germanium (space group Fd-3m), cleavage along a (111) plane decorated with H interstitials, H coverage of the plane 7.16 atoms nm⁻² or 1 per primitive 1×1 cell, no net cell charge, cleavage through a 2.46 Å interlayer gap by DFT-r2SCAN (remark: the electronic state may change as the cut opens; the guests' form in the crystal is probably only metastable; on a k-mesh that may miss the band edges) -> calculated band gap (at a rigid opening of 0.25 Å) 0.00 eV, calculated band gap (at a rigid opening of 0.33 Å) 0.00 eV, calculated band gap (at a rigid opening of 0.45 Å) 0.00 eV, calculated band gap (at a rigid opening of 0.65 Å) 0.00 eV, calculated band gap (at a rigid opening of 0.9 Å) 0.00 eV, calculated band gap (at a rigid opening of 1.4 Å) 0.00 eV
free-standing monolayer 1T-SnSe2 by G0W0 from r2SCAN -> calculated band gap 2.19 eV
gallium nitride (space group P6_3mc), ordered alloy formed by replacing 1 out of every 2 Ga atoms with Al, wurtzite-derived GaAlN2 cell in P3m1, no net charge, (0001) planes fully occupied by aluminum, shear loading along [-12-10] on (10-10), relaxed so that only the applied shear stress remains by HSE06 on r2SCAN geometries (remark: on a coarse k-mesh that may miss the band edges) -> band gap (from the highest filled to the lowest empty level, so zero if the guest adds carriers, at r2SCAN's highest stress) 3.35 eV
free-standing monolayer 2H-MoTe2 by dielectric-dependent range-separated hybrid r2SCAN -> calculated band gap 1.90 eV
hafnium oxide (space group P2_1/c), baddeleyite-type, a < b < c setting, β = 100°, relaxed (pure) shear on the (110)[00-1] slip system by HSE06 on r2SCAN geometries (remark: on a coarse k-mesh that may miss the band edges) -> band gap (at r2SCAN's highest stress) 5.62 eV
silicon (space group Fd-3m), tensile axis [100], superimposed isotropic tension held at 2 GPa, remaining stresses relaxed, with the hydrostatically expanded crystal as the stress and strain reference by HSE06 on r2SCAN geometries (remark: on a coarse k-mesh that may miss the band edges) -> band gap (at r2SCAN's highest stress) 0.00 eV
AlN (space group P63mc), cleavage through a sheet of interstitial H in the (10-10) plane, wurtzite structure, 12.95 H per nm² or 2 per primitive cell of the plane, neutral cell, cut between atomic planes 1.79 Å apart, with Al and N outermost on both sides by DFT-r2SCAN (remark: the guests' form in the crystal is probably only metastable; on a k-mesh that may miss the band edges) -> calculated band gap (at a rigid opening of 0.25 Å) 4.79 eV, calculated band gap (at a rigid opening of 0.45 Å) 4.43 eV, calculated band gap (at a rigid opening of 0.65 Å) 4.02 eV, calculated band gap (at a rigid opening of 0.9 Å) 3.47 eV, calculated band gap (at a rigid opening of 1.4 Å) 2.58 eV, calculated band gap (at a rigid opening of 2.2 Å) 1.97 eV
gallium phosphide (space group F-43m), tensile axis ∥ [111], all other σ_ij = 0 by HSE06 on r2SCAN geometries (remark: on a coarse k-mesh that may miss the band edges) -> band gap (at r2SCAN's highest stress) 0.93 eV